Computed values

CHGNet 0.3.0 (machine-learned potential) run on H4Mn2P2SO9 (P1, #1), widely separated impurity pair (remark: not the ground state) finished: interaction energy of the pair (negative for attraction) = 0.059 eV
r2SCAN+SOC run on Nb10LiGa7 (Cm), close pair (remark: doubtful: it includes the strain energy of another functional's geometry) finished: interaction energy of the pair (negative for attraction) = -1.015 eV
HSE06+D3(BJ) run on Hg7BiO8 (Cm), far pair (remark: doubtful: it includes the strain energy of another functional's geometry) finished: interaction energy of the pair (negative for attraction) = -1.913 eV
DFT-HSE06 run on InGa7AsP7 (Pm, #6), middle dopant–dopant configuration (remark: doubtful: the cells may differ in a second way, such as a distortion that only some of them made, so their differences needn't come from the stated change) finished: interaction energy of the pair (negative for attraction) = 0.093 eV
DFT (LDA) run on CdIn7P4As3Sb (P1, #1), middle dopant–dopant configuration (remark: doubtful: it includes the strain energy of another functional's geometry) finished: interaction energy of the pair (negative for attraction) = 0.054 eV
DFT-PBEsol run on Fr5RbH2Cl4 (P3m1), far pair finished: interaction energy of the pair (negative for attraction) = 0.025 eV
vdW-DF2 run on Ti6Zn5CoN2 (Imma, #74), widely separated impurity pair (remark: doubtful: it includes the strain energy of another functional's geometry) finished: interaction energy of the pair (negative for attraction) = 0.015 eV
GFN1-xTB (tight binding) run on ZrRu17 (C2/m, #12), closely spaced impurity pair finished: interaction energy of the pair (negative for attraction) = 0.621 eV